Simulation summary

According to SevenNet-0 (machine-learned potential), MnFeCo3Ni3 (R-3m) has a bulk elastic modulus of 129 GPa.
According to rev-vdW-DF2, ZrPtS4 (No. 10) (-1% biaxial strain in the (100) plane) has an average electron effective mass of 0.40 mₑ.
At the DFT (LDA) level, ordered Sn0.25Ge0.25Si0.5O2 (No. 35) shows a calculated band gap of 2.48 eV.
According to DFT (PBEsol), ordered In0.75Ga0.25P (No. 160) has a length of lattice vector a of 4.079 angstrom, a unit-cell parameter c of 40.08 angstrom, a theoretical density of 4.643 g/cm3 and a mean nearest-neighbor separation of 2.470 angstrom.